Calculated properties

According to PET-OMat-S (machine-learned potential), the (100) surface of SrYSe2F (space group P4/nmm, #129) (8.1 Å film) has a surface energy of 0.6 J/m². According to r2SCAN+D3(BJ)-ATM, the (010) surface of YScGe2 (space group Pmc2_1, #26) (16.7 Å film) has a surface energy of 1.7 J/m². According to SOGGA, the (100) surface of Cs2AgCuBr6 (space group I4/mmm, #139) (3.7 Å film) (remark: doubtful: it includes the strain energy of another functional's geometry) has a surface energy of 0.2 J/m². According to r²SCAN, the (100) surface of LaBS3 (space group P2_1/m, #11) (5.0 Å film) has a surface energy of 0.2 J/m². At the r2SCAN+SOC level, the (100) surface of AgIn2PSe2 (space group I-4m2, #119) (4.2 Å film) (remark: doubtful: it includes the strain energy of another functional's geometry) shows a surface energy of 0.4 J/m². At the r²SCAN level, the (101) surface of Ta2Ru3Al (space group P4/mmm, #123) (5.9 Å film) shows a surface energy of 3.1 J/m². At the LAK level, the (100) surface of AuSnAs (space group C2, #5) (13.3 Å film) (remark: doubtful: it includes the strain energy of another functional's geometry) shows a surface energy of 0.5 J/m². According to r²SCAN, the (0001) surface of ScPd2In2 (space group P-3m1, #164) (5.5 Å film) has a surface energy of 1.0 J/m². At the GGA-PBEsol level, the (100) surface of ordered Cd0.8Hg0.2Se (space group I-4m2, #119) (6.5 Å film) shows a surface energy of 0.3 J/m². According to GGA-PBEsol, the (100) surface of CaIr2SiGe (space group P4/nmm, #129) (4.1 Å film) has a surface energy of 1.5 J/m². According to MS-B86bl, the (110) surface of Nb5Ru3 (space group P4/mmm, #123) (11.2 Å film) (remark: doubtful: it includes the strain energy of another functional's geometry) has a surface energy of 2.3 J/m². According to TPSS, the (110) surface of SnGe2Se2Te (space group Cmc2_1, #36) (5.7 Å film) (remark: doubtful: it includes the strain energy of another functional's geometry) has a surface energy of 0.1 J/m².